According to rev-vdW-DF2, ReO3Me adsorbed on bare Cu(111) (undissociated, 1.14 molecules/nm²) has a shortest bond from adsorbate Re to surface Cu of 2.62 Å.